Computed values

With RPBE//r2SCAN+rVV10, we obtain for the reaction GeH4(g) + Cl* → GeH3* + HCl(g) (exchange with a surface group; the two bonds swap partners) at a surface Si atom on Cl-covered Si(110) (1.25 nm² cell) (remark: not checked against measurements; includes the strain of a crowded layer) a transition-state energy relative to the adsorbed state of 4.18 eV, a transition state energy with respect to the isolated reactants of 4.26 eV and a reverse activation barrier measured from the adsorbed final state of 0.38 eV.
Calculations on the reaction SiH3(g) + H* → SiH4(g) (abstraction by a radical) at a surface Si atom on H-covered (0001) surface of 4H-SiC (0.98 nm² surface cell) with RPBE//r2SCAN+rVV10 (remark: r2SCAN+rVV10 missed its lab check on barriers; a barrierless path may exist) yield a transition-state energy relative to the adsorbed state of 0.18 eV, a transition state energy with respect to the isolated reactants of 0.24 eV, a reverse activation barrier measured from the adsorbed final state of 0.36 eV and an overall activation energy, largest rise from any state to a later one, with desorption included of 0.24 eV.
With r2SCAN+rVV10, we obtain for the reaction O-SiH(NMe2)2* + NH3 → O-SiH(NH2)(NMe2)* + HNMe2 (co-reactant's ligand exchange; following O-H* + SiH(NMe2)3 → O-SiH(NMe2)2* + HNMe2; the grafted Si is bonded to one O of the surface) on α-cristobalite SiO2(101) with 4.9 single silanols per nm² (1.63 nm² cell) (remark: this method missed its lab check on barriers; a higher saddle may lie on the way; the saddle covers only a later part of the step; the saddle may be that of another motion) a transition-state energy relative to the adsorbed state of 0.72 eV, a transition state energy with respect to the isolated reactants of 0.02 eV, a reverse activation barrier measured from the adsorbed final state of 0.54 eV and an overall activation energy, largest rise from any state to a later one, with desorption included of 0.96 eV.
Calculations on the reaction F* + BuSH → SBu* + HF (BuSH = butanethiol) on amorphous Si3N4 with F and NH surface densities of 4.3 and 4.3 nm⁻², respectively (1.16 nm² supercell) with ωB97M-V//r2SCAN+rVV10 (remark: r2SCAN+rVV10 missed its lab check on barriers; its edge-sharing tetrahedra may be unusually reactive; one patch of a glass that a learned potential made; the slab has a lower form) yield a ΔE‡ (from the adsorbed state) of 1.96 eV and a TS energy relative to separated reactants of 1.19 eV.
Calculations on the reaction nPrCOOH → C4H7O2* + H* (by O-H scission; nPrCOOH = butanoic acid) on amorphous Al2O3 with 7.2 OH per nm² (1.11 nm² cell) with r2SCAN+rVV10 (remark: this method missed its lab check on barriers; one patch of a glass that a learned potential made; the slab has a lower form) yield a ΔE‡ (from the adsorbed state) of 0.31 eV and a TS energy relative to separated reactants of -1.24 eV.
With RPBE//r2SCAN+rVV10, we obtain for the reaction HfCl4 → HfCl3* + Cl* (dissociative adsorption) on bare Co(0001) (0.84 nm² cell) (remark: r2SCAN+rVV10 missed its lab check on barriers) a transition-state energy relative to the adsorbed state of -0.06 eV, a transition state energy with respect to the isolated reactants of 0.05 eV, a reverse activation barrier E_a(rev) of 0.18 eV and a ΔE‡_overall, largest rise from any state to a subsequent one of 0.11 eV.
Calculations on the reaction SiH2Cl2(g) → SiHCl2* + H* (dissociative adsorption) at the two atoms of one dimer (bare Si and bare Si) on clean Si(001)-2×1, with one Sb atom in the nearest like top site that isn't bonded to the site (2.36 nm² cell) with RPBE//r2SCAN+rVV10 (remark: r2SCAN+rVV10 missed its lab check on barriers) yield a transition-state energy relative to the adsorbed state of 0.27 eV, a transition state energy with respect to the isolated reactants of 0.40 eV, a reverse activation barrier E_a(rev) of 2.09 eV and a ΔE‡_overall, largest rise from any state to a subsequent one of 0.40 eV.
Calculations on the reaction CF3COOH → C2OF3* + O* + H* (in which further bonds part too) on bare (110) face of tungsten (1.13 nm² supercell) with rev-vdW-DF2//r2SCAN+rVV10 (remark: r2SCAN+rVV10 missed its lab check on barriers) yield a ΔE‡ (from the adsorbed state) of 0.61 eV and a TS energy relative to separated reactants of -1.55 eV.
With r2SCAN+rVV10, we obtain for the reaction O-H* + Ti(OiPr)4 → O-Ti(OiPr)3* + iPrOH (first ligand exchange) on hydroxylated anatase TiO2(001) with 4.7 terminal OH/nm² (1.28 nm² surface cell) (remark: this method missed its lab check on barriers; a barrierless path may exist; a lower path may exist) a transition-state energy relative to the adsorbed state of 0.17 eV, a transition state energy with respect to the isolated reactants of -1.41 eV, a reverse activation barrier measured from the adsorbed final state of 0.07 eV and an overall activation energy, largest rise from any state to a later one, with desorption included of 1.03 eV.
Calculations on the reaction SiHCl3(g) → SiHCl2* + Cl* (dissociative adsorption) at the two atoms of one dimer (bare Ge and bare Ge) on otherwise H-covered Si0.5Ge0.5(001)-2×1, strained to the lattice of Si (−2.0%) (2.36 nm² cell) with HSE06-D3(BJ)//r2SCAN+rVV10 (remark: r2SCAN+rVV10 missed its lab check on barriers; one random arrangement of the alloy) yield a transition-state energy relative to the adsorbed state of 0.49 eV, a transition state energy with respect to the isolated reactants of -0.12 eV, a reverse activation barrier E_a(rev) of 1.73 eV and a ΔE‡_overall, largest rise from any state to a subsequent one of 0.49 eV.
Calculations on the reaction O-H* + Hf(NEtMe)4 → O-Hf(NEtMe)3* + HNEtMe (Hf(NEtMe)4 = tetrakis(ethylmethylamido)hafnium) at a full inhibitor layer of aniline (bound by aniline + OH* → C6H6N* + H2O; 4.2 per nm²), less one molecule per cell, on amorphous HfO2 with 6.7×10¹⁴ OH/cm² (1.19 nm² supercell) with ωB97M-V//r2SCAN+rVV10 (remark: not checked against measurements; a surface atom is drawn up, over an unknown barrier; an unconfirmed saddle; crowded by its periodic images; one patch of a glass that a learned potential made) yield a ΔE‡ (from the adsorbed state) of 1.46 eV.
Calculations on the reaction GeH4 → GeH3* + H* on Ge(100)-(2×1):H with one H per dimer atom (1.28 nm² supercell) with rev-vdW-DF2//r2SCAN+rVV10 (remark: r2SCAN+rVV10 missed its lab check on barriers) yield a ΔE‡ (from the adsorbed state) of 1.68 eV and a TS energy relative to separated reactants of 1.49 eV.
Calculations on the reaction O-H* + HfCpCl3 → O-Hf(C5H5)Cl2* + HCl (HfCpCl3 = trichloro(cyclopentadienyl)hafnium) on hydroxylated m-ZrO2(-111) surface (4.5 bridging OH/nm²) (1.33 nm² supercell) with ωB97M-V//r2SCAN+rVV10 (remark: r2SCAN+rVV10 missed its lab check on barriers; a higher saddle may lie on the way; an unconfirmed saddle; includes a rearrangement of the surface) yield a ΔE‡ (from the adsorbed state) of 1.64 eV.
Calculations on the ligand transfer F* + Hacac → acac* + HF, which hands acac to a top Y atom (originally bonded to 8 F) on YF3(010) (1.66 nm² cell) with ωB97M-V//r2SCAN+rVV10 (remark: r2SCAN+rVV10 missed its lab check on barriers) yield a ΔE‡ relative to the adsorbed state of 0.63 eV, a TS energy relative to separated reactants of -0.80 eV, a reverse reaction barrier with the products still adsorbed of 0.13 eV and an overall energy barrier, desorption included (largest energy rise from any state to any later state) of 1.30 eV.
Calculations on the reaction Be (adatom) + Ga (top layer) → Be (top layer) + Ga (adatom) (an adatom's exchange into the top layer) on clean GaP(110) (1.25 nm² cell) with rev-vdW-DF2//r2SCAN+rVV10 (remark: not checked against measurements) yield an activation barrier relative to an intermediate of 0.67 eV and a barrier for the back reaction out of an intermediate of 1.72 eV.
Calculations on the reaction Ru(dmbd)(CO)3 → RuC9H10O3* (in which its C bonds to the surface's N; Ru(dmbd)(CO)3 = tricarbonyl(2,3-dimethylbutadiene)ruthenium) on bare TiN(100) slab (1.16 nm² supercell) with RPBE//r2SCAN+rVV10 (remark: r2SCAN+rVV10 missed its lab check on barriers) yield a ΔE‡ (from the adsorbed state) of 0.76 eV and a TS energy relative to separated reactants of 1.42 eV.